At the DFT (PBEsol) level, FeV$_{5}$ (P4/mmm) (remark: without LO-TO splitting) shows a top optical phonon of 320 cm-1.
At the PET-OMat-S (machine-learned potential) level, orthorhombic Zn3SSeTe (No. 44) shows a volume of 24.3 Å³/atom.
According to hybrid DFT (HSE06), Ag4Cd (Immm) (on the lattice of Ag4Zn) has a calculated band gap of 0.00 eV.
According to DFT (r2SCAN), CaHOF (R3m) (remark: without LO-TO splitting) has a top optical phonon of 3671 cm-1.